DFT results

Crystal, Space group, Case, Theory, Density of states within about 0.2 eV of the Fermi energy [states/eV per atom]
RuCuAl2, Cmme, "(110) surface, 8.7 Å film", DFT (PBE), 0.521